DFT results

crystal	case	method	remark	result
missing oxygen atom in amorphous In-Ga-Zn oxide with In, Ga and Zn in the atomic ratio 2:1:3	162-atom supercell, sample 5	DD-PBE0 + transition-state theory with r2SCAN prefactors	a learned potential made the glass; not checked against measurements	activation energy of diffusion for the defect in the +2 charge state, 100–400 °C 1.37 eV; base-10 logarithm of the diffusivity prefactor D<sub>0</sub> in cm²/s in the +2 charge state, 100–400 °C -2.4
a-Ga<sub>2</sub>O<sub>3</sub>:H_i	180-atom supercell, sample 6	HSE06 + transition-state theory with r2SCAN prefactors	a learned potential made the glass; the activation energy is too high, to judge by measurements	activation energy of diffusion for the defect in the +1 charge state, 100–400 °C 1.58 eV; base-10 logarithm of the diffusivity prefactor D<sub>0</sub> in cm²/s in the +1 charge state, 100–400 °C -1.9
H interstitial in amorphous Ga-Zn-O (Ga:Zn = 1:5)	150-atom supercell, sample 2	r2SCAN + transition-state theory	a learned potential made the glass; the activation energy is too high, to judge by measurements	activation energy of diffusion for the defect in the +1 charge state, 100–400 °C 1.16 eV; base-10 logarithm of the diffusivity prefactor D<sub>0</sub> in cm²/s in the +1 charge state, 100–400 °C -1.6
missing oxygen atom in amorphous In-Ga-Zn oxide with In, Ga and Zn in the atomic ratio 5:1:3	168-atom supercell, sample 6	HSE06 + transition-state theory with r2SCAN prefactors	a learned potential made the glass; not checked against measurements	activation energy of diffusion for the defect in the +2 charge state, 100–400 °C 1.30 eV; base-10 logarithm of the diffusivity prefactor D<sub>0</sub> in cm²/s in the +2 charge state, 100–400 °C 0.1
interstitial H in a non-crystalline In-Ga-Zn mixed oxide (In:Ga:Zn = 1:4:1 by moles of metal)	174-atom supercell, sample 4	HISS + transition-state theory with r2SCAN prefactors	a learned potential made the glass; the activation energy is too high, to judge by measurements	activation energy of diffusion for the defect in the +1 charge state, 100–400 °C 1.62 eV; base-10 logarithm of the diffusivity prefactor D<sub>0</sub> in cm²/s in the +1 charge state, 100–400 °C -2.5
interstitial H in a non-crystalline In-Ga-Zn mixed oxide (In:Ga:Zn = 1:3:2 by moles of metal)	168-atom supercell, sample 2	HSE06 (relaxed in HSE06) + transition-state theory with r2SCAN prefactors	a learned potential made the glass; the activation energy is too high, to judge by measurements	activation energy of diffusion for the defect in the +1 charge state, 100–400 °C 1.37 eV; base-10 logarithm of the diffusivity prefactor D<sub>0</sub> in cm²/s in the +1 charge state, 100–400 °C -0.7
interstitial H in a non-crystalline In-Ga-Zn mixed oxide (In:Ga:Zn = 2:3:1 by moles of metal)	174-atom supercell, sample 6	DD-PBE0 + transition-state theory with r2SCAN prefactors	a learned potential made the glass; the activation energy is too high, to judge by measurements	activation energy of diffusion for the defect in the +1 charge state, 100–400 °C 1.34 eV; base-10 logarithm of the diffusivity prefactor D<sub>0</sub> in cm²/s in the +1 charge state, 100–400 °C -2.3
interstitial H in a non-crystalline In-Ga-Zn mixed oxide (In:Ga:Zn = 1:2:1 by moles of metal)	averaged across samples	DD-PBE0 + transition-state theory with r2SCAN prefactors	a learned potential made the glass; the activation energy is too high, to judge by measurements	activation energy of diffusion for the defect in the +1 charge state, 100–400 °C 1.31 eV
hydrogen interstitial (H_i) in a-InGaZnO<sub>4</sub> quenched at a rate of 270 K/ps	168-atom supercell, sample 2	HISS + transition-state theory with r2SCAN prefactors	a learned potential made the glass; the activation energy is too high, to judge by measurements	activation energy of diffusion for the defect in the +1 charge state, 100–400 °C 1.29 eV; base-10 logarithm of the diffusivity prefactor D<sub>0</sub> in cm²/s in the +1 charge state, 100–400 °C -2.1
missing oxygen atom in amorphous In-Ga-Zn oxide with In, Ga and Zn in the atomic ratio 2:1:1	171-atom supercell, sample 3	r2SCAN + transition-state theory	a learned potential made the glass; not checked against measurements	activation energy of diffusion for the defect in the +2 charge state, 100–400 °C 1.33 eV; base-10 logarithm of the diffusivity prefactor D<sub>0</sub> in cm²/s in the +2 charge state, 100–400 °C -0.1
interstitial H in amorphous In-Ga-Zn oxide (In:Ga:Zn = 2:2:1)	168-atom sample no. 8	DD-PBE0 + transition-state theory with r2SCAN prefactors	a learned potential made the glass; the activation energy is too high, to judge by measurements	activation energy of diffusion for the defect in the +1 charge state, 100–400 °C 1.32 eV; base-10 logarithm of the diffusivity prefactor D<sub>0</sub> in cm²/s in the +1 charge state, 100–400 °C -0.7
missing oxygen atom in amorphous In-Ga-Zn oxide with In, Ga and Zn in the atomic ratio 1:3:6	154-atom supercell, sample 6	DD-PBE0 + transition-state theory with r2SCAN prefactors	a learned potential made the glass; not checked against measurements; corrected for the glass's own relaxation	activation energy of diffusion for the defect in the +2 charge state, 100–400 °C 1.30 eV; base-10 logarithm of the diffusivity prefactor D<sub>0</sub> in cm²/s in the +2 charge state, 100–400 °C -3.5